AlGaNP(11-20) surface (space group R3m), 7.1 Å thick film by DFT (PBE) -> specific surface energy 0.50 J m⁻²
MoB4(110) surface (space group Immm), 12.6 Å thick film by r2SCAN meta-GGA -> specific surface energy 2.06 J m⁻²
NiFeSi2(100) surface (space group P21), 8.9 Å thick film by DFT (PBE) (remark: doubtful) -> specific surface energy 1.59 J m⁻²
M'-type TaYO4(010) surface, 11.1 Å thick film by r2SCAN+D3(BJ) -> specific surface energy 1.02 J m⁻²